Calculated properties

Task: estimate the DFT (r2SCAN) result for an O atom (bonded to 3 In at 2.07 to 2.15 Å) in amorphous 10:1:1 indium-gallium-zinc oxide (pristine, quenched model 6) (remark: such values missed their lab check; a learned potential made the glass).
Answer: ¹⁷O quadrupole coupling constant (C_Q) 2.92 MHz and asymmetry η_Q of the quadrupole coupling tensor 0.86

Task: estimate the TASK on r2SCAN geometries result for GaN (P63mc) with Y on 2.78% of the Ga sites (1.2×10²¹ cm⁻³) (periodic array of neutral dopants, at the undoped r2SCAN lattice, no spin-orbit coupling) (remark: not checked against measurements).
Answer: computed bandgap of the undoped material 2.987 eV and computed lowest unoccupied minus highest occupied band energy in the doped supercell over the k-point set 3.080 eV

Task: estimate the binary-encounter-Bethe (BEB) theory on Hartree-Fock orbitals with an ωB97M-V threshold result for gaseous MnO(OH)2 (name: dihydroxooxomanganese) (remark: not checked against measurements; its ionization threshold is unsure).
Answer: 15 eV total electron ionisation (EI) cross-section 0.514 Å² and 20 eV total electron ionisation (EI) cross-section 1.74 Å²

Task: estimate the DFT (r2SCAN) result for an interstitial O2 molecule in amorphous In-Ga-Zn oxide (In:Ga:Zn = 2:1:2) (remark: a learned potential made the glass; not checked against measurements, and a related check on crystals missed).
Answer: σ(U) over sites next to voids 0.42 eV

Q: What does DFT (PBEsol) give for antipolar orthorhombic Pbca ZrO₂ with a strontium cation fraction of 6.25% and a compensating oxygen-vacancy concentration of 3.12% of O sites (coherent with the (111) plane of the polar phase at +2% biaxial strain, in its own most stable orientation, one SQS supercell (Zr₃₀Sr₂O₆₂)) (remark: not checked against measurements)?
A: The shortest pseudocubic lattice parameter is 5.093 angstrom, the intermediate pseudocubic lattice parameter is 5.164 angstrom and the maximum pseudocubic lattice parameter is 5.305 angstrom.

Q: What does RPBE//rev-vdW-DF2 give for Ni(dmap) adsorbed on Al-terminated Ni2Al3(10-11) (dmap: 1-dimethylamino-2-propoxide) (remark: the same calculation in rev-vdW-DF2 missed its lab check)?
A: The reaction energy of formation from solid nickel and the gases CH₄, H₂O, NH₃ and H₂ is 3.78 eV.

Q: What does r2SCAN molecular dynamics give for one impact of a neutral 35 eV Ar atom on initially clean buckled-dimer Si(100)-p(2×2) with 13.5 F atoms added per nm² (incidence ⊥ surface, F 0.72 Å off the incident axis at height 1.0 Å, Si 1.81 Å off it at depth 0.2 Å, slab T = 0 K, depth from the top host atom (+ below, − above)) (remark: one trajectory, not a mean)?
A: The potential energy change at 32.2 fs is 7.81 eV, the potential energy change at 42.5 fs is 14.01 eV, the potential energy change at 77.8 fs is 19.38 eV, the potential energy change at 129.4 fs is 24.79 eV, the potential energy change at 198.4 fs is 19.83 eV and the potential energy change at 258.4 fs is 18.01 eV.

Q: What does DLPNO-CCSD(T)/CBS//B3LYP-D4 plus ωB97M-V/SMD solvation give for the aqueous cleavage of the Si-H bond of SiH(SiH3)2-H (a cluster model of silicon) by HF (1 further explicit water, etchant at 1 mol/L, direct path with no adduct) (remark: this method missed its lab check)?
A: The reactant-complex free energy at 25 °C, referenced to the free reactants is 29.8 kJ/mol, the ΔG(separated reactants → TS) at 25 °C for Si–H rupture accompanied by Si–F formation and H transfer is 160.1 kJ/mol and the Gibbs free energy of the product complex relative to the separated reactants at 25 °C is -32.0 kJ/mol.

Task: estimate the rev-vdW-DF2 result for an ordered monolayer of the carboxylic acid C11H5F17O2 (R-COOH → RCOO* + H*, R = 1H,1H,2H,2H-perfluorodecyl, H* on a surface anion) on bare monoclinic ZrO2(001) (2.48 molecules per nm², 2 per cell) (remark: this kind of calculation missed its lab check; such tilts were far too large; includes a rearrangement of the surface).
Answer: mean tilt angle θ of the tails relative to the surface normal 51.5 °

Task: estimate the HSE06 ΔSCF on r2SCAN+rVV10 geometries result for a surface Ga atom (bonded to 4 O, and to F of the adsorbate; 1.1 Å below the adsorbate-free surface's top heavy atom) beside the adsorbed product of the step O-H* + O-MoF5* → (O)2MoF4* + HF (earlier: MoF6 binds at O-H and loses F as HF) on amorphous InGaZnO₄ with 6.9 OH groups/nm² (coverage = 0.86/nm2) (remark: its lab check passed, but had no case like this; one small patch, and a learned potential made the glass; the surface is metastable, as it has a lower form; the product may have lower forms).
Answer: Ga 2p3/2 core-level shift with respect to the substrate line 0.89 eV

Q: What does r2SCAN-D4/SMD//B3LYP-D4 give for the aqueous cleavage of the Si-Br bond of Si(SiH3)3-Br (a cluster model of silicon after a halogen's etch) by HF2⁻ (2 further explicit waters, etchant at 1 mol/L, associative path) (remark: this method missed its lab check; no saddle was found, so a constrained structure stands in for it)?
A: The first transition-state free energy referenced to the reactants at infinite separation (silicon–fluorine bond formation, 25 °C) is 29.5 kJ/mol and the G(TS2) − G(separated reactants) for the Si–Br bond-breaking step at 25 °C is -11.4 kJ/mol.

Q: What does r2SCAN ΔSCF give for an O atom (neighbours Ga at 1.87 Å (which has 4 O), Ga at 1.93 Å (3 O), Zn at 2.10 Å (4 O); 2.94 Å from the defect) at an O vacancy (charge 0; the missing O was bonded to 2 Ga and 1 Zn; nearest metals Ga at 1.2 Å, Ga at 1.6 Å, Zn at 2.1 Å, Zn at 2.8 Å and Ga at 3.2 Å) in amorphous gallium zinc oxide with an atomic Ga:Zn ratio of 1:1 (remark: not checked against measurements; a learned potential made the glass)?
A: The O 1s core-level binding energy shift relative to the O average in the defect-free film is 0.00 eV.

Task: estimate the r2SCAN ΔSCF on HSE06 geometries result for a Zn atom (bonded to 4 O at 1.94 to 2.09 Å; 4.7 Å from the defect's centre; 0.5 Å into the amorphous InGa3Zn2O8 from the interface) at an O vacancy with added H (charge +3; 4.2 Å into the amorphous InGa3Zn2O8 from the interface) in a stack of all-amorphous HfO₂-on-InGa₃Zn₂O₈ stack (remark: atoms' shifts narrowly missed their lab check; one small model of the interface; includes a wider rearrangement of the stack; atoms move off their sites; the passivant doesn't stay bonded at the defect).
Answer: Zn 2p binding energy shift with respect to the same atom without the defect 0.26 eV

Q: What does transition-state theory on r2SCAN+rVV10 give for the reaction Si-C + CH3OH → Si-OCH3 + H-C of one molecule with one Si-C bond in amorphous Si₄₀O₄₀N₁₈C₁₀H₁₄ cell representing SiOCN with 11 at.% H (for cleavage of one typical 1.86 Å bond between the Si under attack (bound to 2 O, 1 N, 1 C) and the departing C (bound to 2 H, 2 Si, at 109°, 110° and 112° to that bond)) (remark: not checked against measurements; the glass is a bond-switching model; may be several orders of magnitude too high; no tunnelling or back reaction)?
A: The intrinsic rate constant at 25 °C with the molecule in place at the bond (log10 of the value in s⁻¹) is -37.8 and the log10 per-bond rate (s⁻¹, equilibrated with 1 bar of gas, 25 °C) is -37.8.

Q: What does DFT (r2SCAN) give for one impact of a neutral 25 eV He atom on clean W(100) surface (normal incidence, impact parameter 0.90 Å to a topmost W and 1.31 Å to a second W 1.5 Å below the top, T = 0 K, at maximum force on the projectile) (remark: not checked against measurements; one trajectory, not a mean)?
A: The potential energy U, with U = 0 for the slab at rest and the projectile infinitely far away is 19.88 eV.

Task: estimate the DFT (PBEsol) result for layered hexagonal (held flat) GaN with Nd on 25% of the cation sites (stress-free, one quasi-random Ga36Nd12N48 cell) (remark: not checked against measurements).
Answer: lattice constant a 3.506 angstrom and cell parameter c 4.954 angstrom

Task: estimate the CCSD(T)//ωB97X-D3(BJ) result for the gas-phase dissociative ionization e⁻ + Mg(OH)(acac) → Mg(OH) + acac⁺ (rearranged) + 2 e⁻ (acac: acetylacetonato) (remark: not checked against measurements).
Answer: 0 K thermochemical threshold energy 13.59 eV

Q: What does r2SCAN on PBEsol geometries give for Al interstitial at the 1/2⟨110⟩ edge dislocation in aluminium (Al) (Fm-3m) (slip vector 1/2⟨110⟩ on (111), line sense along ⟨112⟩, one defect per 9.8 Å of dislocation length) (remark: this method missed its lab check; may not be converged with the cell's size)?
A: The defect–dislocation interaction energy, with attraction counted as positive is 2.66 eV.

Task: estimate the r2SCAN+rVV10 result for the reaction Si-Si + H2 → Si-H + H-Si of one molecule with one Si-Si bond in amorphous SiOₓ with x = 1.75 (modelled as Si40O70) (at one 2.35 Å bond picked as typical, with the attacked Si bonded to 3 O and 1 Si, and the leaving Si to 3 O and 1 Si at angles of 105°, 112° and 116° to the bond) (remark: the glass is a bond-switching model).
Answer: zero-point contribution to the precursor-state energy (referenced to the gas-phase molecule and pristine glass) 0.05 eV and ZPE correction to the reaction energy (from the gas-phase molecule and pristine glass) 0.24 eV

Task: estimate the TASK result for near-interface Ga_As in an Al₂O₃/GaAs(001) stack with an As-terminated GaAs surface (9.4 Å into the GaAs from interface 2, the lower As-terminated (001) face of GaAs against Al2O3, at a site bonded to 4 Ga) (remark: one site in one model; one charge is only metastable; not converged with the cell's size; the same calculation in HSE06 missed its lab check).
Answer: thermodynamic charge-state transition energy (+2/+1) from the valence band top of GaAs -0.44 eV and thermodynamic charge-state transition energy (+1/0) from the valence band top of GaAs -0.14 eV

Q: What does rev-vdW-DF2 give for a bilayer of H-MoSTe (S-Mo-Te from the bottom) on H-MoSTe (Te-Mo-S from the bottom) in AbA CbC stacking (stacking written from the bottom layer up, anion sites capitalized) (remark: not checked against measurements; sensitive to the choice of valence shells)?
A: The energy relative to AbA BaB stacking is -10.38 meV per unit cell and the vdW gap d_vdW (atomic plane to atomic plane) is 2.861 angstrom.

Q: What does r2SCAN on HSE06 geometries give for the Ca_Al-Si_Al associate in sapphire (aluminum(III) oxide) (charge +2, spin 1, about C1 symmetry, nucleus: O with 4 Al at 1.88 to 2.15 Å and 1 O at 2.13 Å, 7.14 Å from the atom with the most spin)?
A: The C_Q(¹⁷O) is -7.39 MHz and the Voronoi spin population of the atom is 0.444 electrons.

Task: estimate the DFT (r2SCAN) result for Cd on Ga's site in β-Ga2O3 (C2/m) (in its lowest form at each charge) (remark: not checked against measurements).
Answer: trap level E_t − E_v (1+/0) 0.05 eV, pressure coefficient of the energy separation from the VBM up to the (+1/0) level 10 meV/GPa and ∂(E_CBM − ε(+1/0))/∂P 35 meV/GPa

Q: What does DFT (r2SCAN) give for a Ga atom (bonded to 4 O; 3.72 Å from the defect) at an O vacancy holding two H (charge +2; as one H on metal and a hydroxyl; the missing O was bonded to 2 Ga and 1 Zn; nearest metals Ga at 1.9 Å, Ga at 1.9 Å, Ga at 2.9 Å, Zn at 3.0 Å and Zn at 3.3 Å) in amorphous Ga-Zn oxide (Ga:Zn = 1:2) (remark: such values missed their lab check; a learned potential made the glass)?
A: The nuclear quadrupole coupling constant C_Q of ⁷¹Ga is 16.2 MHz and the asymmetry η_Q of the quadrupole coupling tensor is 0.85.